Calculated properties

transition-state theory on optB88-vdW//r²SCAN+rVV10 gives tetrakis(dimethylamido)hafnium adsorbed on a full inhibitor layer of (dimethylamino)trimethylsilane (bound by SiMe3(NMe2) → SiC3H9* + C2H6N*; 1.2 per nm²), less one molecule per cell, on W(110), with half a layer of O in threefold hollows (2×1) (1.70 nm² cell, gas at 10 Pa) (remark: not checked against measurements; with estimated vibrations) a log10 of the equilibrium fractional coverage by the intact molecule, ignoring reactions (250 °C) of 0.0. transition-state theory on optB88-vdW//r²SCAN+rVV10 predicts that (1-ethyl-1,4-cyclohexadiene)(ethylbenzene)ruthenium adsorbed on a full inhibitor layer of butanethiol (bound by BuSH → C4H9S* + ½ H2; 6.1 per nm²), less one molecule per cell, on bare copper(111) (surface cell area 1.48 nm², p = 10 Pa) (remark: not checked against measurements; with estimated vibrations) has a log10 of the equilibrium fractional coverage by the intact molecule, ignoring reactions (250 °C) of -7.2. transition-state theory on optB88-vdW//r²SCAN+rVV10 predicts that tricarbonyl(trimethylenemethane)ruthenium adsorbed on a full inhibitor layer of 1,2-ethanedithiol (bound by ethanedithiol → C2H5S2* + ½ H2; 3.2 per nm²), less one molecule per cell, on bare ruthenium(0001) (surface cell area 1.57 nm², p = 10 Pa) (remark: not checked against measurements; the inhibitors move aside, over an unknown barrier; with estimated vibrations) has a log10 of the equilibrium fractional coverage by the intact molecule, ignoring reactions (250 °C) of 0.0. transition-state theory on ωB97M-V//r²SCAN+rVV10 gives tetrakis(dimethylamido)hafnium adsorbed on a full inhibitor layer of aniline (bound by aniline → C6H6N* + H*; 1.7 per nm²), less one molecule per cell, on amorphous HfO2 with no terminating surface groups (surface cell area 1.19 nm², p = 10 Pa) (remark: not checked against measurements; one patch of a glass that a learned potential made; the reference layer relaxed to a lower form; with estimated vibrations) a log10 of the equilibrium fractional coverage by the intact molecule, ignoring reactions (250 °C) of 0.0. transition-state theory on r²SCAN+rVV10 predicts that tricarbonyl(trimethylenemethane)ruthenium adsorbed on Mo(110), with half a layer of O in threefold hollows (2×1) (1.12 nm² cell, gas at 10 Pa) (remark: not checked against measurements; a lower, reacted state exists) has a log10 of the equilibrium fractional coverage by the intact molecule, ignoring reactions (250 °C) of -5.5. transition-state theory on optB88-vdW//r²SCAN+rVV10 gives tetrakis(dimethylamido)hafnium adsorbed on a full inhibitor layer of bis(dimethylamino)dimethylsilane (bound by SiMe2(NMe2)2 + H* → SiC4H12N* + C2H7N; 2.0 per nm²) on amorphous MoO3, OH coverage 4.1 nm⁻² (native MoOx model) (surface cell area 1.46 nm², p = 10 Pa) (remark: not checked against measurements; one patch of a glass that a learned potential made; with estimated vibrations) a log10 of the equilibrium fractional coverage by the intact molecule, ignoring reactions (250 °C) of -3.5. transition-state theory on r²SCAN+rVV10 predicts that Mo(CO)6 adsorbed on a full inhibitor layer of (dimethylamino)dimethyl(octyl)silane (bound by SiMe2(nOct)(NMe2) → SiC12H28N* + ½ H2; 1.1 per nm²) on TiN(100) (clean surface) (surface cell area 1.78 nm², p = 10 Pa) (remark: not checked against measurements; with estimated vibrations) has a log10 of the equilibrium fractional coverage by the intact molecule, ignoring reactions (250 °C) of -3.2. transition-state theory on ωB97M-V//r²SCAN+rVV10 predicts that bis(acetylacetonato)dioxomolybdenum adsorbed on a full inhibitor layer of bis(dimethylamino)dimethylsilane (bound by SiMe2(NMe2)2 + H* → SiC4H12N* + C2H7N; 1.8 per nm²), less one molecule per cell, on amorphous Al2O3 with 7.2 OH per nm² (1.11 nm² cell, gas at 10 Pa) (remark: not checked against measurements; crowded by its periodic images; one patch of a glass that a learned potential made; the slab has a lower form; with estimated vibrations) has a log10 of the equilibrium fractional coverage by the intact molecule, ignoring reactions (250 °C) of 0.0. transition-state theory on HSE06-D3(BJ)//r²SCAN+rVV10 predicts that MoO2Cl2 adsorbed on a full inhibitor layer of (dimethylamino)dimethyl(octyl)silane (bound by SiMe2(nOct)(NMe2) + H* → SiC10H23* + C2H7N; 2.8 per nm²), less one molecule per cell, on a-SiO2 with a surface OH coverage of 4.1 per nm² (surface cell area 1.45 nm², p = 10 Pa) (remark: not checked against measurements; one patch of a glass that a learned potential made; the reference layer relaxed to a lower form; the slab has a lower form; with estimated vibrations) has a log10 of the equilibrium fractional coverage by the intact molecule, ignoring reactions (400 °C) of -8.4. transition-state theory on r²SCAN+rVV10 predicts that bis(cyclopentadienyl)ruthenium adsorbed on unpassivated (010)-oriented NiSi (Pnma axes, with b the smallest lattice constant) (surface cell area 1.13 nm², p = 10 Pa) (remark: not checked against measurements; the adsorbed molecule has a nearly broken bond; the slab has a lower form) has a log10 of the equilibrium fractional coverage by the intact molecule, ignoring reactions (250 °C) of 0.0. transition-state theory on r²SCAN+rVV10 gives Mo(CO)6 adsorbed on Si-OH/Ge-H-terminated Si0.5Ge0.5(100), every dimer having OH on its Si and H on its Ge, on alternate sides of the row (surface cell area 1.22 nm², p = 10 Pa) (remark: not checked against measurements; one random arrangement of the alloy) a log10 of the equilibrium fractional coverage by the intact molecule, ignoring reactions (250 °C) of -7.9. transition-state theory on ωB97M-V//r²SCAN+rVV10 gives bis(cyclopentadienyl)dihydridomolybdenum adsorbed on a-Ta2O5 with a surface OH coverage of 4.7 per nm² (surface cell area 1.27 nm², p = 10 Pa) (remark: not checked against measurements; one patch of a glass that a learned potential made; the slab has a lower form) a log10 of the equilibrium fractional coverage by the intact molecule, ignoring reactions (250 °C) of -0.5. transition-state theory on rev-vdW-DF2//r²SCAN+rVV10 gives tetrakis(dimethylamido)hafnium adsorbed on a full inhibitor layer of acetic acid (bound by AcOH → C2H3O2* + H*; 3.2 per nm²), less one molecule per cell, on bare C54-TiSi2(001) (1.57 nm² cell, gas at 10 Pa) (remark: not checked against measurements; the slab has a lower form; with estimated vibrations) a log10 of the equilibrium fractional coverage by the intact molecule, ignoring reactions (250 °C) of -1.6. transition-state theory on rev-vdW-DF2//r²SCAN+rVV10 predicts that (dimethylamino)trimethylsilane adsorbed on bare rhodium(111) (surface cell area 0.99 nm², p = 10 Pa) (remark: this method missed its lab check on desorption; its electronic state is in doubt; r2SCAN+rVV10's magnetism here may be an artefact) has a log10 of the equilibrium fractional coverage by the intact molecule, ignoring reactions (250 °C) of -3.6. transition-state theory on rev-vdW-DF2//r²SCAN+rVV10 predicts that H2O adsorbed on a full inhibitor layer of ethanol (bound by EtOH → C2H5O* + ½ H2; 4.2 per nm²) on bare platinum(111) (surface cell area 1.67 nm², p = 10 Pa) (remark: r2SCAN+rVV10 missed its lab check on layers' densities and losses) has a log10 of the equilibrium fractional coverage by the intact molecule, ignoring reactions (250 °C) of -6.3. transition-state theory on optB88-vdW//r²SCAN+rVV10 predicts that (cyclopentadienyl)tris(dimethylamido)hafnium adsorbed on clean tungsten-terminated WC(0001) (surface cell area 0.88 nm², p = 10 Pa) (remark: not checked against measurements) has a log10 of the equilibrium fractional coverage by the intact molecule, ignoring reactions (250 °C) of 0.0. transition-state theory on r²SCAN+rVV10 gives H2O adsorbed on a full inhibitor layer of aniline (bound by aniline + OH* → C6H6N* + H2O; 3.8 per nm²) on Ru(0001) surface covered by disordered RuO2 with 3.8 OH/nm² (Ru native-oxide model) (surface cell area 1.57 nm², p = 10 Pa) (remark: this method missed its lab check on layers' densities and losses; its electronic state is in doubt; one patch of a glass that a learned potential made) a log10 of the equilibrium fractional coverage by the intact molecule, ignoring reactions (250 °C) of -1.0. transition-state theory on r²SCAN+rVV10 predicts that tetrakis(dimethylamido)hafnium adsorbed on a full inhibitor layer of benzoic acid (bound by PhCOOH + NH2* → C7H5O2* + NH3; 4.3 per nm²) on amorphous Si3N4 with 4.3 NH2 and 4.3 NH per 100 Å² of surface (surface cell area 1.16 nm², p = 10 Pa) (remark: not checked against measurements; one patch of a glass that a learned potential made; the slab has a lower form; with estimated vibrations) has a log10 of the equilibrium fractional coverage by the intact molecule, ignoring reactions (250 °C) of -8.8.